- bare molybdenum(110) versus amorphous SiO$_2$, OH coverage 4.1 nm⁻², initial uptake of tricarbonyl(cycloheptatriene)molybdenum after the inhibitor butanal (100 Pa; a full layer wherever it stays), precursor at 10 Pa: transition-state theory on r²SCAN+rVV10 (no better than guessing on published processes) (remark: this method missed its lab check on sticking probabilities; first steps on ideal surfaces, not a film's selectivity; one patch of a glass that a learned potential made; the slab has a lower form; this approach missed its lab check on selectivity; uptake on Mo(110) may be too low; uptake on SiO2 may be too low) log10 of the uptake rate on Mo(110) over that on SiO2 (150 °C) -42.8